First-principles data

We ran r²SCAN on Mg2IrGe (P63/mmc, no. 194) and found that its B0 is 112 GPa. When BaCu3Al2 (Cmcm) is calculated with r²SCAN, the B0 is 69 GPa.